Relaxed structures from a DFT study of SiH2I2 adsorbed on Ni/Si-terminated NiSi(111) precovered with 1.9 (Cp) per nm²

They can include metastable forms and reference structures, such as a clean host or a free molecule. Learned potentials proposed many of the starting structures, and made any amorphous part.

A slab (C15H17I2Ni56Si65), relaxed in rev-vdW-DF2 with the first 68 atoms held:
155
Lattice="12.7812 0 0 -2.3901 12.0786 0 0 0 27.5" pbc="T T F"
Si 12.391 1.375 6
Si 5.402 4.395 6
Si 11.195 7.415 6
Si 4.207 10.434 6
Ni 7.761 0.351 6.214
Ni 0.773 3.371 6.214
Ni 6.566 6.391 6.214
Ni -0.422 9.41 6.214
Si 2.795 2.331 6.349
Si 8.588 5.351 6.349
Si 1.6 8.37 6.349
Si 7.393 11.39 6.349
Si 8.068 2.721 6.425
Si 1.08 5.741 6.425
Si 6.873 8.76 6.425
Si -0.115 11.78 6.425
Ni 10.09 1.681 6.56
Ni 3.102 4.701 6.56
Ni 8.895 7.721 6.56
Ni 1.907 10.74 6.56
Si 5.46 0.657 6.774
Si 11.253 3.677 6.774
Si 4.265 6.697 6.774
Si 10.058 9.716 6.774
Ni 4.741 2.824 7.511
Ni 10.534 5.844 7.511
Ni 3.546 8.863 7.511
Ni 9.339 11.883 7.511
Ni 1.213 1.257 7.78
Ni 7.007 4.277 7.78
Ni 0.018 7.296 7.78
Ni 5.811 10.316 7.78
Si 7.483 0.404 8.517
Si 0.494 3.424 8.517
Si 6.288 6.443 8.517
Si -0.701 9.463 8.517
Ni 8.646 2.4 8.731
Ni 1.658 5.42 8.731
Ni 7.451 8.439 8.731
Ni 0.463 11.459 8.731
Si 10.668 1.36 8.866
Si 3.16 1.75 8.942
Si 3.68 4.379 8.866
Si 8.953 4.77 8.942
Si 9.473 7.399 8.866
Si 1.965 7.789 8.942
Si 2.485 10.419 8.866
Si 7.758 10.809 8.942
Ni 5.182 0.71 9.077
Ni 10.975 3.73 9.077
Ni 3.987 6.749 9.077
Ni 9.78 9.769 9.077
Si 6.345 2.706 9.291
Si -0.643 5.725 9.291
Si 5.15 8.745 9.291
Si -1.838 11.765 9.291
Ni -0.167 1.853 10.028
Ni 5.627 4.873 10.028
Ni -1.362 7.892 10.028
Ni 4.432 10.912 10.028
Ni 9.087 0.286 10.296
Ni 2.099 3.305 10.296
Ni 7.892 6.325 10.296
Ni 0.903 9.345 10.296
Si 8.368 2.453 11.033
Si 1.38 5.472 11.033
Si 7.173 8.492 11.033
Si 0.185 11.512 11.033
Ni 8.336 10.483 11.217
Ni 3.733 1.45 11.283
Ni 9.526 4.475 11.263
Ni 2.542 7.504 11.258
Si 5.771 0.379 11.392
Si 11.043 0.759 11.439
Si 11.538 3.408 11.378
Si 4.046 3.817 11.394
Si 4.562 6.453 11.377
Si 9.864 6.797 11.415
Si 10.367 9.443 11.368
Si 2.866 9.836 11.46
Ni 6.06 2.723 11.551
Ni -0.898 5.746 11.568
Ni 4.907 8.798 11.603
Ni -2.107 11.776 11.569
Si 1.438 1.726 11.828
Si 0.27 7.766 11.82
Si 6.055 10.809 11.806
Si 7.25 4.726 11.851
Ni 7.72 0.885 12.56
Ni 0.65 3.919 12.623
Ni 6.448 6.924 12.633
Ni -0.522 9.956 12.617
Ni 8.767 8.342 12.737
Ni 9.949 2.316 12.791
Ni 2.941 5.377 12.757
Ni 1.793 11.427 12.811
Ni 4.517 3.395 13.578
Ni 10.413 6.405 13.637
Si 2.252 7.439 13.646
Si 8.278 10.447 13.572
Ni 11.651 0.418 13.668
Si 3.372 1.375 13.659
Si 9.228 4.388 13.659
Ni 3.414 9.48 13.695
Si 6.494 2.353 13.913
Si 11.814 2.773 13.948
Si 4.839 5.693 13.931
Si 10.639 8.749 13.934
Ni -0.068 7.759 14.047
Si 3.706 11.919 13.987
Ni 1.096 1.732 14.079
Ni 6.898 4.613 14.1
Si -0.203 5.529 14.071
Si 5.442 8.457 14.115
Ni 5.682 10.787 14.092
Si -1.375 11.571 14.06
Si 9.44 0.59 14.17
Si 2.36 3.756 14.207
Si 8.178 6.709 14.197
Si 1.189 9.771 14.216
H 6.847 9.771 14.481
C 10.82 9.385 15.748
C 12.01 3.376 15.771
C 0.162 4.619 15.783
C 5.007 6.287 15.761
C 5.918 7.545 15.783
C -1.04 10.637 15.761
C 1.611 4.053 15.943
C 7.381 7.001 15.921
C 0.41 10.09 15.939
C 0.098 2.223 16.201
C 5.895 5.152 16.201
C -1.079 8.255 16.211
Si 5.593 11.668 16.216
C 1.416 2.597 16.294
H 11.068 3.49 16.326
C 7.205 5.547 16.29
H 4.062 6.402 16.313
C 0.228 8.646 16.322
H 9.876 9.512 16.297
H 7.637 1.015 16.548
H 12.466 1.261 16.508
H 5.514 4.177 16.504
H 11.308 7.281 16.506
H -0.073 5.293 16.624
H 7.991 7.584 16.628
H 5.679 8.2 16.638
H 1.042 10.675 16.621
H -1.296 11.308 16.601
H 2.219 1.965 16.678
H 2.236 4.618 16.65
H 8.016 4.929 16.678
H 1.042 8.031 16.712
I 7.718 11.278 17.602
I 3.879 10.47 17.716

A slab (C15H17I2Ni56Si65), relaxed in rev-vdW-DF2 with the first 68 atoms held:
155
Lattice="12.7812 0 0 -2.3901 12.0786 0 0 0 27.5" pbc="T T F"
Si 12.391 1.375 6
Si 5.402 4.395 6
Si 11.195 7.415 6
Si 4.207 10.434 6
Ni 7.761 0.351 6.214
Ni 0.773 3.371 6.214
Ni 6.566 6.391 6.214
Ni -0.422 9.41 6.214
Si 2.795 2.331 6.349
Si 8.588 5.351 6.349
Si 1.6 8.37 6.349
Si 7.393 11.39 6.349
Si 8.068 2.721 6.425
Si 1.08 5.741 6.425
Si 6.873 8.76 6.425
Si -0.115 11.78 6.425
Ni 10.09 1.681 6.56
Ni 3.102 4.701 6.56
Ni 8.895 7.721 6.56
Ni 1.907 10.74 6.56
Si 5.46 0.657 6.774
Si 11.253 3.677 6.774
Si 4.265 6.697 6.774
Si 10.058 9.716 6.774
Ni 4.741 2.824 7.511
Ni 10.534 5.844 7.511
Ni 3.546 8.863 7.511
Ni 9.339 11.883 7.511
Ni 1.213 1.257 7.78
Ni 7.007 4.277 7.78
Ni 0.018 7.296 7.78
Ni 5.811 10.316 7.78
Si 7.483 0.404 8.517
Si 0.494 3.424 8.517
Si 6.288 6.443 8.517
Si -0.701 9.463 8.517
Ni 8.646 2.4 8.731
Ni 1.658 5.42 8.731
Ni 7.451 8.439 8.731
Ni 0.463 11.459 8.731
Si 10.668 1.36 8.866
Si 3.16 1.75 8.942
Si 3.68 4.379 8.866
Si 8.953 4.77 8.942
Si 9.473 7.399 8.866
Si 1.965 7.789 8.942
Si 2.485 10.419 8.866
Si 7.758 10.809 8.942
Ni 5.182 0.71 9.077
Ni 10.975 3.73 9.077
Ni 3.987 6.749 9.077
Ni 9.78 9.769 9.077
Si 6.345 2.706 9.291
Si -0.643 5.725 9.291
Si 5.15 8.745 9.291
Si -1.838 11.765 9.291
Ni -0.167 1.853 10.028
Ni 5.627 4.873 10.028
Ni -1.362 7.892 10.028
Ni 4.432 10.912 10.028
Ni 9.087 0.286 10.296
Ni 2.099 3.305 10.296
Ni 7.892 6.325 10.296
Ni 0.903 9.345 10.296
Si 8.368 2.453 11.033
Si 1.38 5.472 11.033
Si 7.173 8.492 11.033
Si 0.185 11.512 11.033
Ni 3.737 1.434 11.239
Ni 9.543 4.472 11.271
Ni 2.537 7.492 11.267
Ni 8.329 10.507 11.252
Si 5.753 0.386 11.378
Si 11.565 3.387 11.406
Si 4.527 6.399 11.418
Si 9.832 6.84 11.41
Si 10.344 9.457 11.392
Si 2.868 9.82 11.411
Si 11.051 0.765 11.491
Si 4.051 3.776 11.467
Ni 6.086 2.723 11.568
Ni -0.937 5.748 11.55
Ni 4.887 8.752 11.566
Ni -2.093 11.8 11.601
Si 7.26 4.73 11.73
Si 1.446 1.737 11.773
Si 0.267 7.738 11.848
Si 6.059 10.782 11.817
Ni 7.651 0.888 12.617
Ni 0.712 3.916 12.552
Ni 6.434 6.917 12.596
Ni -0.529 9.926 12.615
Ni 9.965 2.373 12.799
Ni 2.96 5.321 12.839
Ni 8.714 8.374 12.8
Ni 1.75 11.362 12.76
Si 3.423 1.302 13.64
Ni 10.276 6.43 13.6
Ni 3.414 9.423 13.611
Si 8.043 10.47 13.641
Ni 11.633 0.43 13.731
Ni 4.636 3.35 13.689
Si 9.15 4.385 13.655
Si 2.234 7.386 13.666
Ni 6.861 4.677 13.88
Si -0.543 5.356 13.91
Si 10.636 8.743 13.925
Si 3.63 11.777 13.932
Ni 1.088 1.724 13.967
Si 11.893 2.834 14.022
Si 5.593 8.563 13.99
Ni 5.71 10.791 14.039
Si 6.787 2.473 14.084
Si 4.841 5.692 14.052
Ni -0.109 7.62 14.092
Si -1.351 11.575 14.09
Si 9.394 0.71 14.203
Si 2.417 3.54 14.158
Si 8.079 6.684 14.231
Si 1.201 9.684 14.186
C 5.904 7.723 15.724
C 10.823 9.37 15.741
C 6.225 0.317 15.755
C 7.167 1.556 15.776
C 4.975 6.486 15.836
C -1.001 10.596 15.762
C 8.614 0.988 15.934
C 0.436 9.998 15.917
C 7.338 7.157 15.964
H 3.978 6.719 16.24
C -1.115 8.209 16.205
C 4.708 11.24 16.17
H 5.293 0.438 16.327
C 0.207 8.557 16.298
H 9.879 9.521 16.285
C 6.026 11.61 16.269
H 11.248 7.248 16.505
H 7.998 7.874 16.48
H 5.668 8.451 16.522
H 4.304 10.267 16.45
H 9.242 1.547 16.644
H 6.928 2.231 16.616
C 5.782 5.514 16.648
H 1.074 10.561 16.615
H 6.829 10.971 16.64
H -1.227 11.255 16.619
H 0.804 1.605 16.657
H 3.254 2.07 16.743
C 7.077 5.886 16.724
H 0.999 7.915 16.689
H 5.364 4.59 17.051
H 7.87 5.309 17.206
I 1.444 4.732 17.254
Si 1.919 2.296 17.359
I 2.033 1.507 19.704

A slab (C15H17I2Ni56Si65), relaxed in rev-vdW-DF2 with the first 68 atoms held:
155
Lattice="12.7812 0 0 -2.3901 12.0786 0 0 0 27.5" pbc="T T F"
Si 12.391 1.375 6
Si 5.402 4.395 6
Si 11.195 7.415 6
Si 4.207 10.434 6
Ni 7.761 0.351 6.214
Ni 0.773 3.371 6.214
Ni 6.566 6.391 6.214
Ni -0.422 9.41 6.214
Si 2.795 2.331 6.349
Si 8.588 5.351 6.349
Si 1.6 8.37 6.349
Si 7.393 11.39 6.349
Si 8.068 2.721 6.425
Si 1.08 5.741 6.425
Si 6.873 8.76 6.425
Si -0.115 11.78 6.425
Ni 10.09 1.681 6.56
Ni 3.102 4.701 6.56
Ni 8.895 7.721 6.56
Ni 1.907 10.74 6.56
Si 5.46 0.657 6.774
Si 11.253 3.677 6.774
Si 4.265 6.697 6.774
Si 10.058 9.716 6.774
Ni 4.741 2.824 7.511
Ni 10.534 5.844 7.511
Ni 3.546 8.863 7.511
Ni 9.339 11.883 7.511
Ni 1.213 1.257 7.78
Ni 7.007 4.277 7.78
Ni 0.018 7.296 7.78
Ni 5.811 10.316 7.78
Si 7.483 0.404 8.517
Si 0.494 3.424 8.517
Si 6.288 6.443 8.517
Si -0.701 9.463 8.517
Ni 8.646 2.4 8.731
Ni 1.658 5.42 8.731
Ni 7.451 8.439 8.731
Ni 0.463 11.459 8.731
Si 10.668 1.36 8.866
Si 3.16 1.75 8.942
Si 3.68 4.379 8.866
Si 8.953 4.77 8.942
Si 9.473 7.399 8.866
Si 1.965 7.789 8.942
Si 2.485 10.419 8.866
Si 7.758 10.809 8.942
Ni 5.182 0.71 9.077
Ni 10.975 3.73 9.077
Ni 3.987 6.749 9.077
Ni 9.78 9.769 9.077
Si 6.345 2.706 9.291
Si -0.643 5.725 9.291
Si 5.15 8.745 9.291
Si -1.838 11.765 9.291
Ni -0.167 1.853 10.028
Ni 5.627 4.873 10.028
Ni -1.362 7.892 10.028
Ni 4.432 10.912 10.028
Ni 9.087 0.286 10.296
Ni 2.099 3.305 10.296
Ni 7.892 6.325 10.296
Ni 0.903 9.345 10.296
Si 8.368 2.453 11.033
Si 1.38 5.472 11.033
Si 7.173 8.492 11.033
Si 0.185 11.512 11.033
Ni 3.733 1.45 11.247
Ni 9.531 4.451 11.246
Ni 2.532 7.489 11.27
Ni 8.347 10.517 11.253
Si 5.756 0.402 11.397
Si 11.05 0.758 11.435
Si 11.533 3.386 11.396
Si 4.572 6.416 11.403
Si 9.85 6.79 11.441
Si 10.335 9.43 11.389
Si 2.843 9.863 11.415
Si 4.06 3.791 11.481
Ni 6.088 2.741 11.602
Ni -0.904 5.728 11.562
Ni 4.862 8.778 11.565
Ni -2.098 11.779 11.57
Si 1.466 1.719 11.824
Si 7.241 4.757 11.763
Si 0.242 7.761 11.82
Si 6.077 10.757 11.752
Ni 7.658 0.858 12.603
Ni 0.665 3.901 12.611
Ni 6.498 6.937 12.553
Ni -0.549 9.947 12.617
Ni 9.916 2.262 12.802
Ni 2.97 5.404 12.792
Ni 8.742 8.319 12.803
Ni 1.769 11.447 12.789
Ni 11.584 0.336 13.645
Si 3.457 1.428 13.642
Si 9.204 4.305 13.646
Si 2.19 7.432 13.645
Ni 3.306 9.476 13.618
Ni 4.637 3.475 13.713
Ni 10.435 6.363 13.654
Si 8.019 10.381 13.659
Si 11.818 2.693 13.928
Ni 6.874 4.764 13.941
Si 5.209 8.34 13.94
Si 10.617 8.748 13.934
Ni 5.675 10.579 13.904
Si 6.841 2.547 14.019
Si 4.896 5.852 14.039
Si 3.69 11.745 14.017
Ni 1.12 1.711 14.052
Si -0.175 5.507 14.056
Ni -0.097 7.747 14.067
Si -1.414 11.556 14.058
Si 9.324 0.543 14.235
Si 2.406 3.729 14.19
Si 8.22 6.552 14.152
Si 1.147 9.804 14.201
C 7.145 1.661 15.718
C 12.029 3.338 15.738
C 6.194 0.437 15.811
C 0.182 4.581 15.756
C 10.804 9.374 15.753
C -1.063 10.632 15.768
C 1.631 4.019 15.921
C 0.393 10.087 15.937
C 8.565 1.062 15.957
H 5.195 0.693 16.199
C 0.122 2.189 16.172
C -1.091 8.24 16.2
C 1.438 2.566 16.272
H 11.097 3.465 16.308
C 0.218 8.633 16.301
H 9.857 9.485 16.301
H 12.502 1.218 16.462
H 9.247 1.768 16.461
H 6.914 2.387 16.52
H 11.302 7.261 16.487
H 2.26 4.588 16.621
H -0.063 5.247 16.602
H 1.013 10.669 16.636
H -1.316 11.299 16.611
C 4.584 11.534 16.638
H 2.244 1.934 16.651
H 1.034 8.011 16.675
C 5.883 11.889 16.732
I 6.958 8.162 16.934
H 4.153 10.614 17.038
H 6.659 11.306 17.232
I 8.789 4.661 17.953
Si 8.385 6.999 18.588
H 9.7 7.695 18.648
H 7.704 7.016 19.909

A slab (C15H17I2Ni56Si65), relaxed in rev-vdW-DF2 with the first 68 atoms held:
155
Lattice="12.7812 0 0 -2.3901 12.0786 0 0 0 27.5" pbc="T T F"
Si 12.391 1.375 6
Si 5.402 4.395 6
Si 11.195 7.415 6
Si 4.207 10.434 6
Ni 7.761 0.351 6.214
Ni 0.773 3.371 6.214
Ni 6.566 6.391 6.214
Ni -0.422 9.41 6.214
Si 2.795 2.331 6.349
Si 8.588 5.351 6.349
Si 1.6 8.37 6.349
Si 7.393 11.39 6.349
Si 8.068 2.721 6.425
Si 1.08 5.741 6.425
Si 6.873 8.76 6.425
Si -0.115 11.78 6.425
Ni 10.09 1.681 6.56
Ni 3.102 4.701 6.56
Ni 8.895 7.721 6.56
Ni 1.907 10.74 6.56
Si 5.46 0.657 6.774
Si 11.253 3.677 6.774
Si 4.265 6.697 6.774
Si 10.058 9.716 6.774
Ni 4.741 2.824 7.511
Ni 10.534 5.844 7.511
Ni 3.546 8.863 7.511
Ni 9.339 11.883 7.511
Ni 1.213 1.257 7.78
Ni 7.007 4.277 7.78
Ni 0.018 7.296 7.78
Ni 5.811 10.316 7.78
Si 7.483 0.404 8.517
Si 0.494 3.424 8.517
Si 6.288 6.443 8.517
Si -0.701 9.463 8.517
Ni 8.646 2.4 8.731
Ni 1.658 5.42 8.731
Ni 7.451 8.439 8.731
Ni 0.463 11.459 8.731
Si 10.668 1.36 8.866
Si 3.16 1.75 8.942
Si 3.68 4.379 8.866
Si 8.953 4.77 8.942
Si 9.473 7.399 8.866
Si 1.965 7.789 8.942
Si 2.485 10.419 8.866
Si 7.758 10.809 8.942
Ni 5.182 0.71 9.077
Ni 10.975 3.73 9.077
Ni 3.987 6.749 9.077
Ni 9.78 9.769 9.077
Si 6.345 2.706 9.291
Si -0.643 5.725 9.291
Si 5.15 8.745 9.291
Si -1.838 11.765 9.291
Ni -0.167 1.853 10.028
Ni 5.627 4.873 10.028
Ni -1.362 7.892 10.028
Ni 4.432 10.912 10.028
Ni 9.087 0.286 10.296
Ni 2.099 3.305 10.296
Ni 7.892 6.325 10.296
Ni 0.903 9.345 10.296
Si 8.368 2.453 11.033
Si 1.38 5.472 11.033
Si 7.173 8.492 11.033
Si 0.185 11.512 11.033
Ni 9.532 4.454 11.239
Ni 3.73 1.448 11.252
Ni 2.555 7.491 11.272
Ni 8.33 10.511 11.267
Si 5.744 0.398 11.392
Si 11.05 0.762 11.41
Si 11.547 3.405 11.378
Si 4.577 6.407 11.406
Si 10.316 9.415 11.422
Si 2.843 9.86 11.412
Si 4.062 3.785 11.492
Si 9.841 6.795 11.476
Ni 4.854 8.768 11.548
Ni 6.09 2.74 11.602
Ni -0.903 5.743 11.569
Ni -2.102 11.769 11.565
Si 0.274 7.748 11.727
Si 1.46 1.722 11.817
Si 7.242 4.754 11.765
Si 6.06 10.756 11.845
Ni 6.509 6.933 12.545
Ni 7.653 0.865 12.611
Ni 0.664 3.907 12.616
Ni -0.557 9.935 12.596
Ni 9.933 2.303 12.76
Ni 2.979 5.394 12.803
Ni 1.723 11.391 12.802
Ni 8.751 8.334 12.854
Ni 11.596 0.363 13.61
Si 3.444 1.41 13.642
Si 9.209 4.314 13.647
Ni 3.286 9.448 13.604
Ni 4.644 3.448 13.731
Ni 10.427 6.364 13.698
Si 2.16 7.403 13.66
Si 8.025 10.407 13.665
Si 11.814 2.716 13.929
Ni 6.88 4.738 13.947
Ni -0.129 7.694 13.874
Si 5.257 8.381 13.895
Si 3.645 11.765 13.925
Ni 1.111 1.731 14.039
Si 4.915 5.852 14.018
Si -1.398 11.581 13.988
Si 6.837 2.518 14.086
Si -0.199 5.492 14.082
Si 10.637 8.707 14.056
Ni 5.68 10.643 14.087
Si 9.383 0.623 14.182
Si 2.406 3.729 14.203
Si 8.21 6.54 14.172
Si 1.087 9.699 14.234
C 6.223 0.322 15.74
C -1.09 10.744 15.724
C 7.185 1.543 15.755
C 12.016 3.336 15.752
C 0.177 4.576 15.774
C 10.765 9.504 15.842
C 8.619 0.941 15.912
C 1.623 4.007 15.933
C 0.345 10.181 15.968
C 0.107 2.182 16.171
H 9.765 9.744 16.236
C 4.673 11.238 16.206
H 5.279 0.478 16.282
C 1.424 2.552 16.271
H 11.081 3.46 16.32
C 5.996 11.58 16.296
H 12.484 1.208 16.449
H 4.252 10.277 16.503
H 1.006 10.904 16.474
H -1.328 11.474 16.52
H 9.259 1.505 16.607
H 2.229 1.914 16.642
H 6.965 2.218 16.601
H 2.251 4.563 16.645
H -0.063 5.251 16.613
H 3.993 7.004 16.72
C -1.21 8.544 16.668
C 0.083 8.919 16.744
H 6.782 10.93 16.685
H 11.159 7.618 17.074
H 0.877 8.346 17.229
I 7.083 7.819 17.342
Si 4.918 6.761 17.863
I 5.148 4.344 18.213
H 4.431 7.363 19.134

A slab (C15H17I2Ni56Si65), relaxed in rev-vdW-DF2 with the first 68 atoms held:
155
Lattice="12.7812 0 0 -2.3901 12.0786 0 0 0 30" pbc="T T F"
Si 12.391 1.375 6
Si 5.402 4.395 6
Si 11.195 7.415 6
Si 4.207 10.434 6
Ni 7.761 0.351 6.214
Ni 0.773 3.371 6.214
Ni 6.566 6.391 6.214
Ni -0.422 9.41 6.214
Si 2.795 2.331 6.349
Si 8.588 5.351 6.349
Si 1.6 8.37 6.349
Si 7.393 11.39 6.349
Si 8.068 2.721 6.425
Si 1.08 5.741 6.425
Si 6.873 8.76 6.425
Si -0.115 11.78 6.425
Ni 10.09 1.681 6.56
Ni 3.102 4.701 6.56
Ni 8.895 7.721 6.56
Ni 1.907 10.74 6.56
Si 5.46 0.657 6.774
Si 11.253 3.677 6.774
Si 4.265 6.697 6.774
Si 10.058 9.716 6.774
Ni 4.741 2.824 7.511
Ni 10.534 5.844 7.511
Ni 3.546 8.863 7.511
Ni 9.339 11.883 7.511
Ni 1.213 1.257 7.78
Ni 7.007 4.277 7.78
Ni 0.018 7.296 7.78
Ni 5.811 10.316 7.78
Si 7.483 0.404 8.517
Si 0.494 3.424 8.517
Si 6.288 6.443 8.517
Si -0.701 9.463 8.517
Ni 8.646 2.4 8.731
Ni 1.658 5.42 8.731
Ni 7.451 8.439 8.731
Ni 0.463 11.459 8.731
Si 10.668 1.36 8.866
Si 3.16 1.75 8.942
Si 3.68 4.379 8.866
Si 8.953 4.77 8.942
Si 9.473 7.399 8.866
Si 1.965 7.789 8.942
Si 2.485 10.419 8.866
Si 7.758 10.809 8.942
Ni 5.182 0.71 9.077
Ni 10.975 3.73 9.077
Ni 3.987 6.749 9.077
Ni 9.78 9.769 9.077
Si 6.345 2.706 9.291
Si -0.643 5.725 9.291
Si 5.15 8.745 9.291
Si -1.838 11.765 9.291
Ni -0.167 1.853 10.028
Ni 5.627 4.873 10.028
Ni -1.362 7.892 10.028
Ni 4.432 10.912 10.028
Ni 9.087 0.286 10.296
Ni 2.099 3.305 10.296
Ni 7.892 6.325 10.296
Ni 0.903 9.345 10.296
Si 8.368 2.453 11.033
Si 1.38 5.472 11.033
Si 7.173 8.492 11.033
Si 0.185 11.512 11.033
Ni 9.531 4.448 11.229
Ni 3.732 1.451 11.25
Ni 2.552 7.491 11.268
Ni 8.331 10.512 11.266
Si 5.753 0.406 11.386
Si 11.05 0.763 11.417
Si 11.547 3.403 11.381
Si 4.577 6.411 11.403
Si 10.319 9.418 11.415
Si 2.845 9.861 11.403
Si 4.064 3.787 11.493
Si 9.837 6.788 11.482
Ni 4.858 8.77 11.548
Ni 6.093 2.746 11.602
Ni -0.903 5.741 11.563
Ni -2.1 11.772 11.564
Si 1.46 1.722 11.819
Si 7.244 4.76 11.776
Si 0.268 7.751 11.752
Si 6.061 10.76 11.848
Ni 6.507 6.93 12.543
Ni 7.66 0.872 12.613
Ni 0.664 3.91 12.619
Ni -0.553 9.937 12.603
Ni 9.932 2.309 12.768
Ni 2.985 5.4 12.802
Ni 1.735 11.408 12.784
Ni 8.746 8.328 12.852
Ni 11.605 0.36 13.617
Si 3.448 1.418 13.64
Si 9.216 4.34 13.634
Ni 3.305 9.461 13.587
Ni 4.649 3.456 13.732
Ni 10.431 6.378 13.695
Si 2.183 7.416 13.655
Si 8.029 10.407 13.663
Si 11.816 2.717 13.932
Ni -0.108 7.709 13.922
Si 5.275 8.385 13.897
Si 3.652 11.775 13.918
Ni 1.117 1.731 14.043
Ni 6.888 4.751 13.96
Si 4.916 5.861 14.041
Si 10.636 8.725 14.021
Si -1.385 11.578 14.011
Si 6.853 2.53 14.092
Si -0.204 5.496 14.083
Ni 5.687 10.646 14.093
Si 9.39 0.624 14.19
Si 2.408 3.737 14.202
Si 8.206 6.563 14.238
Si 1.122 9.733 14.215
C 6.219 0.333 15.73
C -1.058 10.715 15.741
C 7.193 1.543 15.76
C 12.023 3.334 15.755
C 0.179 4.578 15.776
C 10.801 9.468 15.819
C 8.621 0.923 15.919
C 1.629 4.014 15.933
C 0.385 10.157 15.952
C 0.12 2.182 16.17
C 4.651 11.234 16.183
H 5.276 0.488 16.276
C 1.436 2.557 16.269
H 11.091 3.452 16.327
H 9.817 9.669 16.27
C 5.98 11.555 16.279
H 12.502 1.207 16.452
C -1.142 8.444 16.53
H 4.215 10.278 16.472
H 1.039 10.842 16.516
H 9.259 1.47 16.629
H 2.243 1.922 16.639
H 6.974 2.211 16.611
H 2.255 4.577 16.641
H -0.06 5.249 16.618
C 0.154 8.824 16.609
H -1.297 11.426 16.553
H 6.753 10.891 16.67
H 11.24 7.489 16.875
H 0.965 8.224 17.03
I 4.193 7.352 17.554
I 2.445 10.361 19.664
Si 3.709 8.256 19.801
H 4.988 8.539 20.501
H 2.882 7.281 20.561
